At the SevenNet-0 (machine-learned potential) level, P-site Se (3-fold site) in trigonal Al5 B1 N4 P2 [P3m1, No. 156] (on 1 of 8 sublattice sites) shows a ΔE_sub of 0.45 eV.